First-principles data

crystal  theory  remark  ΔH‡ (298 K, singlet path, vs. separated reactants) [kJ/mol]
Rh(OH)2Cl + H2O → Rh(OH)3 + HCl (gas-phase protonolysis)  PBE0-D3(BJ)//ωB97X-D3(BJ)  the same calculation in ωB97M-V missed its lab check on activation energies; the saddle lies below the separated products  49.8